According to r²SCAN, a Zn atom (bonded to 4 O; 3.85 Å from the defect) at an O vacancy holding two H (charge 0; as two H on metals; the missing O was bonded to 2 In, 1 Ga and 1 Zn; nearest metals In at 2.1 Å, Zn at 2.2 Å, Ga at 2.3 Å, In at 2.6 Å and Zn at 3.0 Å) in InGaZnO<sub>4</sub> (amorphous) (remark: not checked against measurements; a learned potential made the glass; with the core hole its sign may differ) has a Zn 1s binding energy shift without final-state effects, relative to the Zn average in the defect-free film of -0.17 eV and a ΔE<sub>B</sub>(Zn 1s, initial state) with respect to the same site in the defect-free cell of -0.28 eV.